Calculated properties

HISS gives a-HfO2/a-SiO2 interface with a nearby oxygen vacancy (0.3 Å into the amorphous HfO2 from interface 1, total charge +2, reaction: H in the O vacancy + H on a nearby anion → the vacancy + H2) (remark: one path at one site in one model; may include a change elsewhere in the stack; not checked against measurements) an activation barrier in the forward direction of 2.19 eV, a reverse barrier of 1.72 eV and an energy difference between final and initial states, E_f − Ei of 0.48 eV. HISS predicts that ordinary Hf–O bond in the vicinity of the interface of amorphous HfO2 on amorphous Al2O3 (1.3 Å into the amorphous HfO2 from interface 1, total charge 0, reaction: Hf-O + H2 → Hf-H + H-O) (remark: one path at one site in one model; the bonds that change differ from those named; not checked against measurements) has an activation barrier in the forward direction of 0.15 eV, a reverse barrier of 0.97 eV and an energy difference between final and initial states, E_f − Ei of -0.82 eV. HSE06 hybrid DFT gives an O vacancy near the interfaces of HfO2 over SiO2 on Si(001) (0.3 Å into the Si from interface 1, the upper (001) face of Si against SiO2, total charge +1, reaction: Si-H-Si → Si-Si + H on a nearby anion) (remark: one path at one site in one model; not checked against measurements) an activation barrier in the forward direction of 2.17 eV. RPBE predicts that an O vacancy near the interface of nitrided SiO2 on Si(001) (5.0 Å into the amorphous SiO2 from interface 1, total charge 0, reaction: Si-Si + H2 → Si-H + H-Si) (remark: one path at one site in one model; not checked against measurements) has an activation barrier in the forward direction of 2.57 eV, a reverse barrier of 1.90 eV and an energy difference between final and initial states, E_f − Ei of 0.67 eV.